Simulation summary

ωB97X-D3(BJ) gives the transition state for gas-phase ligand exchange between Ti(CH₃)Cl₃ and AlCl₃ to give TiCl₄ and Al(CH₃)Cl₂ (singlet path) a length of the breaking Ti–C bond of 2.08 Å, a MBO of the breaking Ti–C bond of 1.03, a length of the breaking Al–Cl bond of 2.10 Å, a MBO of the breaking Al–Cl bond of 1.14, a r_Ti–Cl (forming bond) of 3.19 Å and a Mayer bond order of the forming Ti-Cl bond of 0.14.